Computed values

| crystal | space group | case | method | result |
|---|---|---|---|---|
| WGe2 | I4/mmm | Al substituting for Ge, 1 in 18 | GGA-PBE | a 3.342 Å; cell parameter along the c axis 8.285 Å; ⟨d⟩ from the doped site to its 10 NNs 2.741 Å; lattice volume change on a per-atom basis -0.264 % |
| orthorhombic Li2SrPbN2 (lithium strontium lead nitride) | Fmmm | - | vdW-DF-C09 | mean atomic volume 18 Å^3/atom |